crystal; space group; case; functional; remark; surface energy γ [J m-2]; experimental value
Zn2Ti3O8; R-3m, no. 166; (0001) surface, 14.1-Å-thick slab; DFT-PBEsol; -; 0.3; -
Ru2NiAl3; Cmmm, no. 65; (100) surface, 4.1-Å-thick slab; DFT-PBEsol; -; 2.5; -
Ga2AlAs3; P3m1, no. 156; (11-20) surface, 10.1-Å-thick slab; CHGNet 0.3.0 (machine-learned potential); -; 0.3; -
ZrGeO4 (zirconium germanate); I4_1/a, no. 88; (001) surface, 7.9-Å-thick slab; PET-OMat-S (machine-learned potential); -; 0.8; -
In2NAs; P3m1, no. 156; (11-20) surface, 7.9-Å-thick slab; AM05; doubtful: it includes the strain energy of another functional's geometry; 0.2; -
ordered PdGe0.5Si0.5; Pmn2_1, no. 31; (100) surface, 3.5-Å-thick slab; DFT-PBEsol; doubtful: it includes the strain energy of another functional's geometry; 1.3; -
TiMoN2; P-3m1, no. 164; (10-10) surface, 5.0-Å-thick slab; PET-MAD-S 1.6 (machine-learned potential); -; 1.9; -
rutile-type silica; -; (110) surface, 8.9-Å-thick slab; r2SCAN+D4; doubtful: it includes the strain energy of another functional's geometry; 1.8; SiO2 (amorphous): mean surface energy = 0.26 J/m² (296 K, total surface energy, anhydrous, heat of solution)
FeCoNi; I4mm; (110) surface, 6.9 Å film; MEAM (force field); -; 2.1; -
ordered Cd0.5Hg0.5Se; P3m1, no. 156; (11-20) surface, 8.8-Å-thick slab; r2SCAN+D4; doubtful: it includes the strain energy of another functional's geometry; 0.3; -
TaW2; Fmmm, no. 69; (001) surface, 6.8-Å-thick slab; PW91; doubtful: it includes the strain energy of another functional's geometry; 3.4; -
Ir2Ni; P-3m1, no. 164; (0001) surface, 6.4-Å-thick slab; PET-OMat-S (machine-learned potential); -; 2.0; -
ZrTiGe2Si2; C2; (100) surface, 6.5 Å film; DFT (LDA); doubtful: it includes the strain energy of another functional's geometry; 1.8; -
AlB2N3; I-4m2, no. 119; (100) surface, 8.1-Å-thick slab; WC; doubtful: it includes the strain energy of another functional's geometry; 2.5; -
ordered In0.5Ga0.5N; P3m1, no. 156; (11-20) surface, 5.0-Å-thick slab; revPBE+D3(BJ); doubtful: it includes the strain energy of another functional's geometry; 1.8; -
ordered PbSe0.5Te0.5; R-3m, no. 166; (11-20) surface, 8.9-Å-thick slab; DFT-PBEsol; -; 0.3; -
Ga3P2As; P3m1, no. 156; (11-20) surface, 5.8-Å-thick slab; DFT-PBEsol; -; 0.8; -
GaAl4As5; R3m; (11-20) surface, 4.1 Å film; SevenNet-l3i5 (machine-learned potential); -; 0.5; -
PtBi2; P31m; (10-10) surface, 17.3 Å film; DFT-PBE; -; 0.7; -
W3MoSi8; Cmmm; (010) surface, 11.8 Å film; PET-MAD-S 1.6 (machine-learned potential); -; 2.2; -
W2MoSi6; C2/m, no. 12; (001) surface, 17.9-Å-thick slab; WC; doubtful: it includes the strain energy of another functional's geometry; 3.1; -
Mo2C; P-3m1; (11-20) surface, 7.7 Å film; DFT-PBE; -; 3.0; -
Cu (copper); -; (110) surface, 5.1-Å-thick slab; DFT (r2SCAN); doubtful: it includes the strain energy of another functional's geometry; 1.8; Cu (Fm-3m): mean surface energy = 1.65 J/m²
rock-salt RbCl; Fm-3m; (001) surface, 13.1 Å film; SevenNet-l3i5 (machine-learned potential); -; 0.1; -